DFT results

r²SCAN+D3(BJ) run on AgAl₃As₂Te₂ in #115, Se incorporated on the Te sublattice (Se_Te), 1 in 8 (remark: doubtful: it includes the strain energy of another functional's geometry) finished: energy of substitution = -0.67 eV
PBEsol run on CuGa₄Pd₃Y₂ in #115, neutral Y monovacancy (V_Y), 30-atom cell, from the pure elements finished: formation energy E_f = 3.89 eV
r²SCAN0 run on Sb2Se2Te in R-3m, O substituting for Se, 1 in 14 finished: calculated largest energy gap near the Fermi level = 1.533 eV, calculated energy separation between the highest filled and lowest empty states = 1.533 eV
r²SCAN run on Ag₃InMg₄ in #123, neutral In monovacancy (V_In), 64-atom cell finished: electronic DOS in a window of about ±0.4 eV centered on the Fermi energy = 0.257 states/eV per atom